DFT results

Ta6GaSb (space group Pm-3) | HSE06 | near-Fermi-level density of states (DOS, window half-width ≈ 0.4 eV) 0.801 states/eV per atom
Cu₂O (100) (space group P4₃2₁2), 3.7 Å thick film | r2SCAN+D3(BJ)-ATM (remark: doubtful: a label or description may not fit the structure that was computed) | conduction band minimum below the vacuum level 4.90 eV [expt.: Cu2O (cuprite, Pn-3m): electron affinity = 3.1 eV (300 K, approximate)]
Ge₂Si₂C (space group Cm), neutral carbon-site vacancy (V_C) (site 1 of 2), relative to the pure elements, supercell of 50 atoms | r2SCAN | formation energy E_f 0.77 eV
VK₂Br₆ (space group C2/m) | vdW-DF2 | atomic volume 32.2 Å3/atom